Calculated properties

Bi1 Ga1 Ni2(010) slab [No. 26], slab thickness = 18.0 Å
functional: RPBE
workfunction: 3.85 eV

SiS2 (silicon(IV) sulfide) [No. 14], ultrathin sheet, 3 ML
functional: PBE+D3(BJ)
mean NN distance: 2.139 Å
thickness excluding van der Waals radii: 15.23 Å
average spacing between neighboring layers: 6.041 Å

O4 Rh1 Ru1 [No. 14], arsenic-for-oxygen substitution (As_O) (next to 2 Rh and 1 Ru), x_As = 12.5%
functional: PBE
lattice constant a: 5.583 Å
b-axis lattice constant: 5.192 Å
c: 5.553 Å
average distance from the impurity site to the 3 nearest atoms: 2.169 Å
volume change per atom: 14.91 %

ordered Mg0.5Zn0.5Sn0.5Ge0.5O3 [No. 146]
functional: PBEsol
hole eff. mass (directional harmonic avg.): 2.341 mₑ
ΔE_mix vs. R3 MgZnSn2O6 and R3 MgZnGe2O6: 8.242 meV per atom

Ti2CoAl3 [Pmm2], neutral Al vacancy (site 2 of 6), 48-atom cell, from the pure elements
functional: MACE-MPA-0 (machine-learned potential)
formation energy: 1.84 eV

LaB12 [Fm-3m]
functional: LDA+SOC
density of electronic states g(E) within roughly 0.4 eV on either side of the Fermi level: 0.087 states/eV per atom

rock-salt nickelous oxide, aluminum-for-nickel substitution (Al_Ni), x_Al = 25%
functional: r2SCAN+rVV10
remark: not the ground state
density of electronic states g(E) within roughly 0.4 eV on either side of the Fermi level: 0.307 states/eV per atom
electron spin polarization in an energy window around EF: -95.15 %

Ge2 Ni1 Pd1(100) slab [No. 31], slab thickness = 3.5 Å
functional: PBE
density of electronic states g(E) within roughly 0.2 eV on either side of the Fermi level: 0.655 states/eV per atom

2H-carborundum(11-20) slab, H-terminated 10.8 Å slab
functional: PBEsol
ionization potential (IP): 5.02 eV

ordered In0.8Al0.2P(100) slab [No. 44], slab thickness = 8.3 Å
functional: PBE+D3
ionization potential (IP): 5.28 eV

ordered In0.5Ga0.5N(11-20) slab [No. 156], slab thickness = 6.7 Å
functional: vdW-DF2
remark: doubtful: it includes the strain energy of another functional's geometry
specific surface energy: 1.22 J m⁻²

Cd3 Mg2 Te6 Zn1 [No. 21]
functional: PBE
incompressibility: 36 GPa